* θ-CuAl2 asymmetric 31° (-5 -3 4)/(-3 2 1) GB with interstitial C, site ranked 68 of 95 from the most stable by a learned potential, 0.91 solute atoms per nm²: RPBE (remark: not checked against measurements; it moved off that site as it relaxed) segregation energy (segregated site minus most favorable site in bulk CuAl2) -0.12 eV